Computed values

Calculations on LuLa2Se3 (space group P-3m1, #164) with r2SCAN+rVV10 yield an average La Bader charge of 1.46 e, an average Lu Bader charge of 1.74 e and an average Se Bader charge of -1.56 e.
Calculations on NiMo4Ta5 (space group P4/mmm, #123) with DFT-r2SCAN yield a mean Bader atomic volume of tantalum of 15.4 Å^3, a mean Bader atomic volume of molybdenum of 17.6 Å^3 and a mean Bader atomic volume of nickel of 14.9 Å^3.
Calculations on FePO4 (space group P63mc) with r2SCAN+U shifted to the HSE06 gap yield a refractive index extrapolated to infinite wavelength of 1.54, an ion-clamped dielectric constant of 2.38, a refractive index at 589 nm of 1.58, a long-wavelength birefringence of 0.002, a birefringence (λ = 589 nm) of 0.002 and an Abbe no. of 18. In experiments on FePO4 (heterosite, Pnma), the refractive index is 1.91 (at 589 nm, greatest principal value, natural mineral, may contain Mn).
Calculations on Au3Pd4Mg (space group I4/mmm, #139) with DFT-r2SCAN yield a formation enthalpy of -0.3 eV per atom.
Calculations on Al4Zn4Ba3 (space group I-43m, #217) with DFT-r2SCAN yield a small-sphere absorption in water over the 400–700 nm range of 16 μm²/μm³ and a small-sphere absorption in water over the 700–1350 nm range of 6.0 μm²/μm³.
Calculations on NpHgCl3 (space group P-1, #2) with r2SCAN+rVV10 yield a number of electrons in occupied 5d states per Hg atom of 10, an occupied Hg 5d band center relative to the valence band maximum of -5.70 eV, a number of electrons in occupied 6d states per Np atom of 1.7, a number of electrons in occupied 5f states per Np atom of 4.2, an occupied Np 5f band center relative to the valence band maximum of -0.20 eV and a number of electrons in occupied 3p states per Cl atom of 5.3.
With DFT-r2SCAN, we obtain for AuZrHf2N (space group P4/mmm, #123) a number of electrons in occupied 2p states per N atom of 4.1 and a barycentre of the filled part of the N 2p band referenced to the Fermi energy of -5.68 eV.
Calculations on AlIn2LaSe6 (space group C2/c, #15) with r2SCAN+rVV10 shifted to the HSE06 gap yield a refractive index extrapolated to infinite wavelength of 2.62, an ion-clamped dielectric constant of 6.86, a refractive index at 589 nm of 2.95, a long-wavelength birefringence of 0.060, a birefringence (λ = 589 nm) of 0.169 and a lowest photon energy with direct absorption coefficient α_dir ≥ 1 μm⁻¹ of 2.26 eV.
With r2SCAN+rVV10, we obtain for Ag4Sr2GeSb3 (space group P-4m2, #115) a volume of 25 Å3/atom.
Calculations on Ca3Tl2Pb (space group Cmmm) with DFT-r2SCAN yield a spectral width of the hyperbolic regime of 0.00 eV and an average interband contribution to Im(ε) in the 800–2500 nm range of 40.
Calculations on Mo2WV6 (space group Fmmm, #69) with DFT-r2SCAN yield a 44 component of the elastic stiffness tensor in Voigt notation of 89.5 GPa, a 55 component of the elastic stiffness tensor in Voigt notation of 57.2 GPa and a 66 component of the elastic stiffness tensor in Voigt notation of 59.8 GPa.
With DFT-r2SCAN, we obtain for Ni2In-type FeMnGe (space group P63/mmc, #194) a mean Bader atomic volume of manganese of 11.2 Å^3, a mean Bader atomic volume of iron of 12.0 Å^3 and a mean Bader atomic volume of germanium of 16.3 Å^3.
Calculations on CdB3O3(OH)5·H2O (space group P-1, #2) with r2SCAN+rVV10 yield an average Cd Bader charge of 1.44 e, an average H Bader charge of 0.63 e, an average B Bader charge of 2.43 e and an average O Bader charge of -1.46 e.
Calculations on MnCs4Br6 (space group R-3c, #167) with r2SCAN+U+rVV10 yield a ΔE_hull of 21 meV/atom and a density of 4.08 g/cm^3.
Calculations on TiPb2GeO6 (space group P4mm, #99) with DFT-r2SCAN yield a ΔE_hull of 51 meV/atom, an atomization energy per atom of 5.17 eV per atom, a density of 8.01 g/cm^3 and an E_form (SOC) of -1.980 eV per atom.
Calculations on Zn7Au2Zr3 (space group R-3m, #166) with DFT-r2SCAN yield a volume of 17 Å3/atom.